Calculated properties

Task: estimate the r²SCAN-D4//ωB97X-D3(BJ) result for the process e⁻ + Te(SiH3) → Te⁻ + SiH3 (DEA, gas phase) (remark: not checked against measurements).
Answer: thermochemical threshold at 0 K 0.67 eV

Task: estimate the PBE0-D3(BJ)//ωB97X-D3(BJ) result for the gas-phase dissociative ionization e⁻ + Hf(vinyl)(OMe)3 → Hf(vinyl)(OMe)2⁺ + OCH3 + 2 e⁻ (remark: not checked against measurements).
Answer: thermochemical threshold at 0 K 10.80 eV

Q: What does ωB97M-V//ωB97X-D3(BJ) give for the gas-phase dissociative electron attachment e⁻ + HfCp(NMe2)2 → Hf(NMe2)2 + Cp⁻ (remark: not checked against measurements)?
A: The thermochemical threshold at 0 K is 2.38 eV.

Task: estimate the B2GP-PLYP-D3(BJ)//ωB97X-D3(BJ) result for the gas-phase dissociative electron attachment e⁻ + GaH2(SMe) → GaH(SMe)⁻ + H (remark: not checked against measurements).
Answer: thermochemical threshold at 0 K 1.63 eV

Task: estimate the B2GP-PLYP-D3(BJ)//ωB97X-D3(BJ) result for the gas-phase dissociative ionization e⁻ + ZrMe3 → ZrMe2⁺ + CH3 + 2 e⁻ (remark: not checked against measurements).
Answer: thermochemical threshold at 0 K 9.28 eV

Task: estimate the ωB97M-V//ωB97X-D3(BJ) result for the electron-attachment-induced fragmentation of vapor-phase ZrO(OH)2 into Zr(OH)2⁻ and neutral O (remark: not checked against measurements).
Answer: thermochemical threshold at 0 K 6.86 eV

Task: estimate the CCSD(T)//ωB97X-D3(BJ) result for the gas-phase dissociative ionization e⁻ + TiCp(NH2) → Ti(NH2) + Cp⁺ + 2 e⁻ (remark: not checked against measurements).
Answer: thermochemical threshold at 0 K 13.08 eV

Q: What does PBE0-D3(BJ)//ωB97X-D3(BJ) give for the gas-phase dissociative electron attachment e⁻ + AlCl3(SMe2) → AlCl3⁻ + Me2S (remark: not checked against measurements)?
A: The thermochemical threshold at 0 K is -0.11 eV.

Q: What does r²SCAN-D4//ωB97X-D3(BJ) give for the gas-phase dissociative ionization e⁻ + InCl(NMe2) → In(NMe2)⁺ + Cl + 2 e⁻ (remark: not checked against measurements)?
A: The thermochemical threshold at 0 K is 9.41 eV.

Task: estimate the CCSD(T)//ωB97X-D3(BJ) result for the ionizing collision of an electron with a free AsO2I molecule producing AsO2 + I⁺ + 2e (remark: not checked against measurements).
Answer: thermochemical threshold at 0 K 11.82 eV

Q: What does r²SCAN-D4//ωB97X-D3(BJ) give for the reaction MoO2FCl(g) + e⁻ → MoO2Cl⁺(g) + F⁻(g) + e⁻ (remark: not checked against measurements)?
A: The thermochemical threshold at 0 K is 11.67 eV.

Q: What does B2GP-PLYP-D3(BJ)//ωB97X-D3(BJ) give for the gas-phase dissociative ionization e⁻ + nPr → C3H6⁺ + H + 2 e⁻ (parent molecule: propyl radical) (remark: not checked against measurements)?
A: The thermochemical threshold at 0 K is 10.87 eV.

Q: What does CCSD(T)//ωB97X-D3(BJ) give for the reaction CH2FCN(g) + e⁻ → CHFCN⁺(g) + H⁻(g) + e⁻ (parent molecule: fluoroacetonitrile) (remark: not checked against measurements)?
A: The thermochemical threshold at 0 K is 13.05 eV.

Q: What does PBE0-D3(BJ)//ωB97X-D3(BJ) give for the gas-phase dissociative ionization e⁻ + GeH2(tBu) → GeH(tBu)⁺ + H + 2 e⁻ (remark: not checked against measurements)?
A: The thermochemical threshold at 0 K is 10.04 eV.

Q: What does B2GP-PLYP-D3(BJ)//ωB97X-D3(BJ) give for the reaction SnF3(OH)(g) + e⁻ → SnF3(g) + OH⁺(g) + 2e⁻ (remark: not checked against measurements)?
A: The thermochemical threshold at 0 K is 16.55 eV.

Q: What does PBE0-D3(BJ)//ωB97X-D3(BJ) give for the gas-phase dissociative ionization e⁻ + In(acac) → In⁺ + acac + 2 e⁻ (acac: acetylacetonato) (remark: not checked against measurements)?
A: The thermochemical threshold at 0 K is 9.61 eV.

Q: What does ωB97M-V//ωB97X-D3(BJ) give for the gas-phase dissociative electron attachment e⁻ + Hf(NMe2)2(OiPr) → Hf(NMe2)(OiPr) + NMe2⁻ (remark: not checked against measurements)?
A: The thermochemical threshold at 0 K is 3.17 eV.

Q: What does B2GP-PLYP-D3(BJ)//ωB97X-D3(BJ) give for the gas-phase dissociative electron attachment e⁻ + Ru(NH2) → Ru + NH2⁻ (remark: not checked against measurements; an atom's spin-orbit lowering may be too small)?
A: The thermochemical threshold at 0 K is 2.00 eV.

Q: What does CCSD(T)//ωB97X-D3(BJ) give for the reaction GaCl(AsH3)(g) + e⁻ → Ga(AsH3)⁺(g) + Cl(g) + 2e⁻ (remark: not checked against measurements)?
A: The thermochemical threshold at 0 K is 10.08 eV.

Task: estimate the PBE0-D3(BJ)//ωB97X-D3(BJ) result for the reaction CF3OCHF2(g) + e⁻ → CF3OCF2⁺(g) + H⁻(g) + e⁻ (parent molecule: difluoromethyl trifluoromethyl ether) (remark: not checked against measurements).
Answer: thermochemical threshold at 0 K 11.82 eV

Q: What does r²SCAN-D4//ωB97X-D3(BJ) give for the gas-phase dissociative ionization e⁻ + Ta(NtBu)(NH2)2 → Ta(NtBu)(NH2)⁺ + NH2 + 2 e⁻ (remark: not checked against measurements)?
A: The thermochemical threshold at 0 K is 10.65 eV.

Task: estimate the PBE0-D3(BJ)//ωB97X-D3(BJ) result for the reaction LaI2(OH)(g) + e⁻ → LaI(OH)⁺(g) + I⁻(g) + e⁻ (remark: not checked against measurements).
Answer: thermochemical threshold at 0 K 6.40 eV

Task: estimate the CCSD(T)//ωB97X-D3(BJ) result for electron-impact dissociative attachment of MoI5 gas forming MoI4 and I⁻ (remark: not checked against measurements; some of this molecule's thresholds have a large triples correction).
Answer: thermochemical threshold at 0 K -2.30 eV

Q: What does r²SCAN-D4//ωB97X-D3(BJ) give for the gas-phase dissociative electron attachment e⁻ + AlCl2(NHtBu) → AlCl2 + NHtBu⁻ (remark: not checked against measurements)?
A: The thermochemical threshold at 0 K is 3.38 eV.